Calculated properties

Pt2Mo-type VNi2 in Immm by PBEsol -> ΔE_f -0.26 eV per atom